Simulation summary

HSE06 predicts that La_{Th} in monoclinic K₂SrThSe₄ (P2/m) (1 in 4) has a theoretical largest gap near EF of 2.920 eV and a theoretical highest occupied to lowest unoccupied eigenvalue gap of 0.000 eV.